First-principles data

Compound  Space group  Case  Method  Remark  Result
bare Si(100), with buckled dimers (p(2×2))  -  band of the antisymmetric C-H stretch of CH3 bonded to N (the higher in wavenumber of 2 such; 9 modes per cell) at the reacting site after the step HfCp(NMe2)3 → Hf(C5H5)(NMe2)2* + NMe2*, 1.2 nm² cell  rev-vdW-DF2  not checked against measurements; the product may have lower forms  infrared intensity (per cell, field normal to the surface) 27 km/mol
α-cristobalite SiO2(101) with 4.9 ≡Si-OH per nm² (one OH per surface Si bearing it)  -  etch step (*NH)2(*O)SiF + HF(g) + NH3(g) → (*NH)(*O)SiF2···*NH2 + NH3(g) (HF adding across the Si-N back bond, with NH3 as the proton's relay; NH in place of two of the site's O neighbours), 1.63 nm² surface cell  rev-vdW-DF2//r2SCAN+rVV10  not checked against measurements  reaction energy (from the separated reactants to the separated products) -0.41 eV; reaction energy (from the separated reactants to the adsorbed products, before desorption) -0.97 eV; desorption energy of the gaseous product 0.56 eV
unmodified AlN (10-10) surface  -  ordered monolayer of the amine C10H6F17N (R-NH2 → RNH2*, R = 1H,1H,2H,2H-perfluorodecyl)  optB88-vdW on rev-vdW-DF2 geometries  not checked against measurements; a small difference, which magnifies errors; at one density or more, protons moved, so the layer isn't quite the equation's product  reaction energy per added molecule (on going from 2.16 to 2.59 per nm², negative if favourable) -3.9 eV; reaction energy per added molecule (on going from 2.59 to 3.24 per nm², negative if favourable) -3.6 eV
the reaction NiCp(NO)* → Ni(cyclo[CCHCHCHCH])(NO)* + H* on Si-terminated NiSi2(111) precovered with 15.6 Si per nm²  -  1.15 nm² cell  r2SCAN+rVV10//rev-vdW-DF2  the same calculation in rev-vdW-DF2 missed its lab check on clean surfaces' barriers; the surface itself rearranges  activation barrier from the adsorbed reactant 2.02 eV; energy of the transition state relative to the gas-phase reactant 0.44 eV; energy of the transition state less that on the clean surface, both relative to the gas 0.88 eV
baddeleyite-type HfO2  -  Sn–O complex (Sn_Hf–O_i), charge -1, spin 1/2, about C1 symmetry, nucleus: Hf with 8 O at 2.06 to 2.32 Å, 2.1 Å from the atom with the most spin  DD-PBE0 on HSE06 geometries  this charge is never the stable one  net spin on the atom (in its Voronoi cell) -0.015 electrons
bare (-111) surface of the monoclinic polymorph of ZrO2  -  ordered monolayer of the sulfonic acid C10H5F17O3S (R-SO3H → RSO3* + H*, R = 1H,1H,2H,2H-perfluorodecyl, H* on a surface anion)  BEEF-vdW on rev-vdW-DF2 geometries  not checked against measurements; a small difference, which magnifies errors  reaction energy per added molecule (on going from 2.25 to 3.38 per nm², negative if favourable) -2.6 eV
beta-Ga2O3  C2/m  Na on Ga's site, on the Ga site with 6 O neighbours at a mean 2.00 Å, net spin 2 μB at charge +2 and 1 μB at charge +1  HISS  the host also self-traps holes; such values missed their lab check  vertical photoionization energy (hole release from charge +2) 2.47 eV
clean (10-10) facet of wurtzite-phase ZnO  -  reaction WF5* → WF4* + F* (further dissociation; following WF6 → WF5* + F*; the grafted W is bonded to one O of the surface), 1.34 nm² surface cell  rev-vdW-DF2//r2SCAN+rVV10  not checked against measurements  activation barrier (largest rise from a minimum to a saddle) 0.54 eV; reverse barrier (from an intermediate) 0.41 eV
beta-Si3N4  -  Bi atom occupying a Si lattice site, charge 0, spin 1/2, about Cs symmetry, nucleus: Si with 4 N at 1.67 to 1.75 Å, 1.67 Å from the atom with the most spin, mean of 2 alike  DD-PBE0 on HSE06 geometries  this charge is never the stable one; the isotropic part lacks core polarization  isotropic ²⁹Si hyperfine coupling a 8.02 MHz; axial ²⁹Si hyperfine coupling b (A∥ = a + 2b) -1.03 MHz
indium gallium oxide (amorphous, 1 In per 1 Ga)  -  Ga atom (bonded to 4 O; 3.71 Å from the defect) at an O vacancy (charge 0; the missing O was bonded to 2 In and 1 Ga; nearest metals Ga at 1.6 Å, In at 2.0 Å, In at 2.3 Å, In at 3.6 Å and In at 3.7 Å)  r2SCAN  not checked against measurements; a learned potential made the glass; with the core hole its sign may differ  initial-state Ga 1s binding-energy shift (relative to its element's mean in the defect-free film) -0.07 eV; initial-state Ga 1s binding-energy shift (relative to the same atom without the defect) 0.00 eV
EtCp overlayer on the (100) face of iridium  -  surface cell area 1.86 nm²  rev-vdW-DF2  not checked against measurements  mean formation energy per adsorbate (0.5 per nm², against CH4(g) and H2(g)) 3.85 eV; mean formation energy per adsorbate (1.1 per nm², against CH4(g) and H2(g)) 3.91 eV; mean formation energy per adsorbate (1.6 per nm², against CH4(g) and H2(g)) 3.93 eV; mean formation energy per adsorbate (2.1 per nm², against CH4(g) and H2(g)) 3.98 eV; mean formation energy per adsorbate (2.7 per nm², against CH4(g) and H2(g)) 4.07 eV
amorphous 1:4:1 indium-gallium-zinc oxide  -  O atom (bonded to 3 Ga; 2.52 Å from the defect) at an O vacancy holding one H (charge -1; as H on metal; the missing O was bonded to 1 In, 1 Ga and 1 Zn; nearest metals Zn at 2.2 Å, Ga at 2.2 Å, In at 2.5 Å, Ga at 2.8 Å and Zn at 3.1 Å)  LAK on r2SCAN geometries  such values missed their lab check; a learned potential made the glass; it may ionize in a larger cell; metals trap two of the electrons, and in HSE06 such forms are almost never as stable as charge +1  quadrupole coupling C_Q of ¹⁷O 4.46 MHz
hexagonal Ti  P6_3/mmc, hexagonal  Ir diffusion via vacancies, on the Ti sublattice, in a pair with one Ti vacancy  PBEsol on r2SCAN geometries  not checked against measurements  solute-vacancy binding energy (positive if they attract) 0.31 eV
clean Si0.25Ge0.75(001)-(2×1) surface  -  band of the rock of PH2 bonded to Si (one mode per cell) at the reacting site after the step PH3(g) → PH2* + H* (at the two atoms of one dimer (bare Si and bare Si)), cell area 2.5 nm²  PBEsol  not checked against measurements; the product may have lower forms; rough, from few k-points  infrared intensity (per cell, summed over both in-plane directions) 82 km/mol
a parallel bilayer of WSi2N4 sliding from AbBcBbA BcCaCcB to AbBcBbA CaAbAaC stacking  -  under a vertical pressure of 1 GPa, sites lettered from the bottom, anions in capitals  LDA  not checked against measurements  lattice constant (fixed at the lone layer's) 2.885 Å; change in the electrostatic potential step (vacuum above minus below) -369.1 mV; switchable 2D polarization (half the magnitude of the change in the vertical dipole per area) 1.634 pC/m; sliding barrier 14.39 meV per unit cell; sliding barrier per area 1.996 meV/Å²; peak interlayer shear stress 601 MPa
SiO2/Si(111) stack (structure 2)  -  Si atom (bonded to 3 Si at 2.36 to 2.37 Å; 0.0 Å from the defect's centre; 0.6 Å into the Si from the interface) at a Si dangling bond (backed by three Si, a centre of the Pb family) (charge -1; 0.6 Å into the Si from the interface) in a stack  HSE06  one small model of the interface  intrinsic-atomic-orbital (IAO) charge of Si (ground state) -0.29 e